DFT results

Formula; Symmetry; Functional; Result
tetragonal InSr₂Ge₂; #127; GGA-PBEsol; computed E_g 0.00 eV
KVOBr2; P4/mmm; r²SCAN+rVV10; atomic volume 21.4 Å^3/atom